Task: estimate the GAM result for zirconium incorporated on the tungsten sublattice in W2Rh9Ga (space group No. 123) (1/8 substitution).
Answer: density of states within about 0.4 eV of the Fermi level 0.786 states/eV per atom